[PET-MAD corrected by r2SCAN, by classical dynamics] LiCaH₃ (#62), element: H, temperature: 600, vacancies: 2: log10 of the H tracer diffusion coefficient (or its upper bound) at 600 K with 2% H vacancies, from MD with a DFT-corrected potential = -5.55 cm²/s, log₁₀ σ_H (ionic, 600 K, 2% of H sites vacant, value or upper limit) = -0.22 log₁₀ of S/cm, H diffusion activation energy Ea (2% of H sites vacant, MD with a DFT-corrected MLIP) = 0.21 eV
[PET-MAD corrected by r2SCAN, by classical dynamics] Ba₂PtH₆ (#64) (remark: an upper limit): log10 of the H tracer diffusion coefficient (or its upper bound) at 600 K with 2% H vacancies, from MD with a DFT-corrected potential = -7.82 cm²/s, log₁₀ σ_H (ionic, 600 K, 2% of H sites vacant, value or upper limit) = -2.57 log₁₀ of S/cm
[PET-MAD corrected by r2SCAN, by classical dynamics] Sr₂La₃H₁₃ (#5), element: H, temperature: 600, vacancies: 2: log10 of the H tracer diffusion coefficient (or its upper bound) at 600 K with 2% H vacancies, from MD with a DFT-corrected potential = -5.14 cm²/s, log₁₀ σ_H (ionic, 600 K, 2% of H sites vacant, value or upper limit) = 0.32 log₁₀ of S/cm, H diffusion activation energy Ea (2% of H sites vacant, MD with a DFT-corrected MLIP) = 0.26 eV